Computed values

YFe (No. 194) / r²SCAN / electronic DOS in a window of about ±0.2 eV centered on the Fermi energy 1.076 states/eV per atom / Fermi-surface average of vF 2.910 10⁵ m/s